Compound & Symmetry & Functional & Result \\
\hline
BaPuO2N & P4/mmm & DFT (r2SCAN) & Nv at 300 K 6.5e+19 cm^-3; valence-band separation Ev1 − Ev2 within the VBM spin channel 0.17 eV; absolute energy difference between the majority- and minority-spin VBMs 0.07 eV \\
ZnFe2O4 & R3m & r2SCAN+U & Nv at 300 K 7.4e+19 cm^-3; valence-band separation Ev1 − Ev2 within the VBM spin channel 0.14 eV; absolute energy difference between the majority- and minority-spin VBMs 0.14 eV \\
K2Co(C2O4)2·6H2O & P21/c & r2SCAN+U+rVV10 & Nv at 300 K 9.5e+20 cm^-3; valence-band separation Ev1 − Ev2 within the VBM spin channel 0.00 eV; absolute energy difference between the majority- and minority-spin VBMs 0.10 eV \\
C10H10Br2Cl4CuN2 & C2/c & r2SCAN+rVV10 & Nv at 300 K 1.1e+21 cm^-3; valence-band separation Ev1 − Ev2 within the VBM spin channel 0.00 eV; absolute energy difference between the majority- and minority-spin VBMs 0.07 eV \\
MgVAs2O7 & P21/c & r2SCAN+U & Nv at 300 K 5.5e+20 cm^-3; valence-band separation Ev1 − Ev2 within the VBM spin channel 0.00 eV; absolute energy difference between the majority- and minority-spin VBMs 0.59 eV \\
MnPdRuO6 & C2/c & r2SCAN+U & Nv at 300 K 7.5e+19 cm^-3; valence-band separation Ev1 − Ev2 within the VBM spin channel 0.01 eV; absolute energy difference between the majority- and minority-spin VBMs 0.08 eV \\
RbMn(PO4)2 & P-1 & r2SCAN+U & Nv at 300 K 2.5e+20 cm^-3; valence-band separation Ev1 − Ev2 within the VBM spin channel 0.01 eV; absolute energy difference between the majority- and minority-spin VBMs 0.24 eV \\
Ba2UVO6 & R-3m & r2SCAN+U & Nv at 300 K 1.1e+20 cm^-3; valence-band separation Ev1 − Ev2 within the VBM spin channel 0.32 eV; absolute energy difference between the majority- and minority-spin VBMs 2.02 eV \\
Cs2NbF6 & C2/m & DFT (r2SCAN) & Nv at 300 K 1.9e+21 cm^-3 \\
Tl4CdPu3O12 & Im-3m & DFT (r2SCAN) & Nv at 300 K 4e+19 cm^-3; valence-band separation Ev1 − Ev2 within the VBM spin channel 0.21 eV; absolute energy difference between the majority- and minority-spin VBMs 0.73 eV \\
Cs2Cu3NiF10 & P-1 & r2SCAN+U & Nv at 300 K 4e+20 cm^-3; valence-band separation Ev1 − Ev2 within the VBM spin channel 0.55 eV; absolute energy difference between the majority- and minority-spin VBMs 0.51 eV \\
Ba2PuPoO6 & C2/m & DFT (r2SCAN) & Nv at 300 K 4.4e+19 cm^-3; valence-band separation Ev1 − Ev2 within the VBM spin channel 0.33 eV; absolute energy difference between the majority- and minority-spin VBMs 0.71 eV \\
LiGaCr4Se8 & F-43m & DFT (r2SCAN) & Nv at 300 K 4.7e+20 cm^-3; valence-band separation Ev1 − Ev2 within the VBM spin channel 0.00 eV; absolute energy difference between the majority- and minority-spin VBMs 0.11 eV \\
Li2MgUS4 & P2/m & DFT (r2SCAN) & Nv at 300 K 1.6e+20 cm^-3; valence-band separation Ev1 − Ev2 within the VBM spin channel 0.45 eV; absolute energy difference between the majority- and minority-spin VBMs 1.76 eV \\
NaCrNpO6 & C2/c & DFT (r2SCAN) & Nv at 300 K 1.8e+20 cm^-3; valence-band separation Ev1 − Ev2 within the VBM spin channel 0.00 eV; absolute energy difference between the majority- and minority-spin VBMs 1.20 eV \\
Li8AmO6 & R-3 & DFT (r2SCAN) & Nv at 300 K 1.7e+20 cm^-3; valence-band separation Ev1 − Ev2 within the VBM spin channel 0.50 eV; absolute energy difference between the majority- and minority-spin VBMs 1.93 eV \\